monoclinic LiNbO$_2$F$_2$ [P2$_1$/c] / r2SCAN / distance to the next valence band 0.00 eV
triclinic C$_{13}$H$_{12}$FNO$_4$ [P$\bar{1}$] / r2SCAN+rVV10 / distance to the next valence band 0.01 eV